HSE06-D3(BJ)//r2SCAN+rVV10 gives the reaction N-H* + SiHCl3 → N-SiHCl2* + HCl on a-Si3N4 slab terminated by NH2 (4.3 nm⁻²) and NH (4.3 nm⁻²) (1.16 nm² surface unit cell) (remark: r2SCAN+rVV10 missed its lab check on barriers; includes a surface proton's move; its edge-sharing tetrahedra may be unusually reactive; one patch of a glass that a learned potential made; the slab has a lower form) a ΔE‡ (from the adsorbed state) of 0.57 eV. r2SCAN+rVV10 gives one Li atom on free-standing monolayer 1H-MoSe2 with a vacancy of one Mo and three of its Se neighbours (cut from the upper face) (where it lands from below) an atoms-in-molecules (AIM) charge on Li of 0.90 e, a Hirshfeld moment on Li of 0.01 μ_B, a spin moment of the whole cell (N↑ − N↓) of 1 μ_B, a d_min(Li–Se) of 2.48 Å and a d_min(Li–Mo) of 2.96 Å. HSE06 ΔSCF on r2SCAN+rVV10 geometries predicts that a Mo atom (bonded to 6 F, and to O of the surface) of intact adsorbed MoF6 on InGaZnO4 (amorphous, 6.9 surface OH per nm²) (surface coverage 0.86 nm⁻²) (remark: its lab check passed, but had no case like this; one small patch, and a learned potential made the glass; the surface is metastable, as it has a lower form; its calibration, in a metal, may not carry over; at best metastable, as a reacted form is lower; a bond of the surface opens; less sure, as electrons probably drifted into a level that the hole pulls down; functionals disagree widely; less sure for a transition metal in a compound) has an EB(Mo 3d5/2) (adsorbate-free surface E_vac = 0, calibrated to one experimental line) of 240.05 eV. RPBE + transition-state theory with r2SCAN vibrations gives an Al self-interstitial in Al2Y (space group Fd-3m) (remark: the same calculation in r2SCAN missed its lab check on diffusion in compounds) a log10(D_defect / cm² s⁻¹) at 300 °C of -4.3. r2SCAN+rVV10 gives an I atom (in HfI2; bonded to Hf, and to Hf of the surface; accepting an H bond from O) of the adsorbed product of the step O-H* + O-HfI3* → (O)2HfI2* + HI (earlier: HfI4 binds at O-H and loses I as HI) on hydroxylated monoclinic HfO2(-111), with 2.3 terminal OH and 2.3 bridging OH per nm² (coverage 0.76 per nm²) (remark: the product may have lower forms) an interatomic distance between bonded I and Hf atoms of 2.93 Å, a bond length between adsorbate I and surface Hf of 3.21 Å, a d(H···A) of the H-bond accepted from O of 2.63 Å and a perpendicular height above the outermost heavy atom of the adsorbate-free substrate of 1.4 Å. transition-state theory on r2SCAN+rVV10 predicts that the reaction [C4H10O3P]* + Ru(tmm)(CO)3 → [C4H10O3P]Ru(tmm)(CO)2* + CO (Ru(tmm)(CO)3 = tricarbonyl(trimethylenemethane)ruthenium) at a full inhibitor layer of butylphosphonic acid (bound by BuPO3H2 + OH* → PC4H10O3* + H2O; 1.4 per nm²), less one molecule per cell, on amorphous WO3 with 4.1 OH per nm² (a model of tungsten's native oxide) (1.46 nm² cell, gas at 10 Pa) (remark: not checked against measurements; an unconfirmed saddle; one patch of a glass that a learned potential made; with estimated vibrations) has a log10 of the prefactor of the reaction from the adsorbed state in s⁻¹ at 250 °C of 13.0 and a log10 k_fwd (k_fwd in s⁻¹, adsorbed reactant) at 250 °C of -8.3. scalar-relativistic PBE0 predicts that a two-atom system of uncharged Sr and W in free space (most stable electronic state found, E = 0 for the dissociated atoms) (remark: not checked against measurements) has a pair potential V(r) at r = 0.8 Å of 585.6 eV, a pair potential V(r) at r = 0.9 Å of 362.3 eV and a pair potential V(r) at r = 1 Å of 227.4 eV. transition-state theory on HSE06-D3(BJ)//r2SCAN+rVV10 gives the reaction GeH4(g) → GeH3* + H* (dissociative adsorption) at neighbouring atoms of two dimers in one row (bare Si and bare Si) on H/Si(001)-(2×1), H-covered everywhere but the reaction site (surface cell area 2.36 nm²) (remark: r2SCAN+rVV10 missed its lab check on barriers; the saddle may be that of another motion) a log10 of the reaction rate per free site in s⁻¹ from the gas at 1 Torr and 400 °C of 4.1, a log10 of the reaction rate per free site in s⁻¹ from the gas at 1 Torr and 600 °C of 3.9, a log10 of the reaction rate per free site in s⁻¹ from the gas at 1 Torr and 800 °C of 3.8 and a log10 of the reaction rate per free site in s⁻¹ from the gas at 1 Torr and 1000 °C of 3.8. B2GP-PLYP-D3(BJ)//ωB97X-D3(BJ) gives the process SiH2FBr(g) + e⁻ → SiHFBr(g) + H⁺(g) + 2e⁻ (remark: not checked against measurements) a reaction threshold energy from thermochemistry at 0 K of 17.43 eV. r2SCAN+rVV10 predicts that initially clean Al(111) after adsorption of 3.6 S atoms per nm² (surface unit cell of 0.83 nm²) has a broken back-bond count per simulation cell of 0.0. ωB97M-V//ωB97X-D3(BJ) gives gaseous Nb(NtBu)F⁺ (cation of: (tert-butylimido)fluoroniobium) a ground-state multiplicity of 2. PBEsol + transition-state theory with r2SCAN vibrations predicts that Al vacancy in Mo3Al (space group Pm-3n) (remark: the same calculation in r2SCAN missed its lab check on diffusion in compounds) has a log10(D_defect / cm² s⁻¹) at 300 °C of -34.0. transition-state theory on r2SCAN+rVV10 (no better than guessing on published processes) predicts that the initial uptake of PCl3 with no inhibitor on bare Ge(100) in the p(2×2) buckled-dimer reconstruction relative to OH-terminated amorphous SiO2 (4.1 groups/nm²) (gas-phase precursor at a pressure of 10 Pa) (remark: this method missed its lab check on sticking probabilities; first steps on ideal surfaces, not a film's selectivity; one patch of a glass that a learned potential made; the slab has a lower form; this approach missed its lab check on selectivity; uptake on bare Ge may be too low) has a rate of uptake on bare germanium normalised to that on SiO2 (log10 of the ratio, 400 °C) of 9.7. PBE0-D3(BJ)//ωB97X-D3(BJ) predicts that the gas-phase ion-pair formation e⁻ + Si2 → Si⁺ + Si⁻ + e⁻ (parent molecule: disilicon) (remark: not checked against measurements) has a reaction threshold energy from thermochemistry at 0 K of 10.09 eV. CCSD(T)//PBE0-D3(BJ) predicts that the gas-phase reaction GeH3(NiPr2) → GeH2 + HNiPr2 (remark: not checked against measurements) has a reaction enthalpy ΔHr at T = 298 K of 138.1 kJ mol⁻¹. HSE06 on r2SCAN+rVV10 geometries predicts that α-PbO2-type TiO2 co-doped with 2 Al on Ti sites and 2 F on O sites in 8 formula units (lowest-energy configuration found, zero stress) (remark: the same calculation in r2SCAN+rVV10 missed its lab check; these methods wrongly put other TiO2 phases below rutile; the α-PbO2-type cell's phonons weren't tested) has a relative energy (rutile = 0) of 33.6 meV per formula unit.